monoclinic hafnium oxide, Si on the Hf site, spin-polarized, total moment 1 μB at charge state -1 and 0 μB at charge state -2; HSE06 (remark: such barriers missed their lab check, and real ones can be far lower); electron capture barrier E$_b$ (classical, CCD, initial charge state q = -1): 0.03 eV; Marcus barrier for conduction-band electron capture by the -1 charge state: 0.04 eV